HSE06 gives LaPt4Zn in P-6m2, hexagonal a calculated band gap of 0.0 eV.
r2SCAN gives Sc4SnO8 in C2/m, monoclinic (cell parameters taken from Ga4SnO8) a lowest optical phonon at the zone centre (negative if imaginary) of 117.9 cm⁻¹, a mean electronic relative permittivity of 4.100 and a long-wavelength refractive index (mean over directions) of 2.025.
r2SCAN gives LiZnP in P4/nmm a hole mass (harmonic mean over directions) of 0.349 m_e.
vdW-DF2 predicts that Ca2Ir3Si in R-3m has a density of states within about 0.2 eV of the Fermi level of 0.621 states/eV per atom.
rVV10 gives nickel germanide in P4/nmm, tetragonal (ε_biax = -3% in the (110) plane) (remark: without LO-TO splitting) a top optical phonon of 309 cm⁻¹.
rSCAN predicts that Pd5GaSe in P4/mmm, tetragonal has a calculated band gap of 0.0 eV.
GW (G0W0@r2SCAN) predicts that In2GaF5 in I4mm, tetragonal (uniaxial strain ε = -1% along [110]) has a calculated band gap of 4.8 eV.
HSE06 gives HfAu2 in P6/mmm, hexagonal a volume of 18 Å³ per atom.